Calculated properties

When an O atom (bonded to 2 In and 1 Ga; 2.99 Å from the defect) at an O vacancy (charge +2; the missing O was bonded to 1 In, 1 Ga and 1 Zn; nearest metals In at 2.4 Å, Zn at 2.5 Å, Ga at 3.0 Å, Ga at 3.4 Å and Zn at 3.8 Å) in reduced-density amorphous InGaZnO4 (ρ = 4.75 g cm⁻³) is calculated with DFT-r2SCAN (remark: not checked against measurements; a learned potential made the glass; includes a lasting rearrangement of the glass; without the cell's charged background, about 0.2 eV higher per unit of positive charge; with the core hole its sign may differ), the initial-state O 1s binding energy relative to the average for oxygen in the defect-free film is -0.17 eV and the defect-induced initial-state shift in the O 1s binding energy of the same atom is -0.05 eV.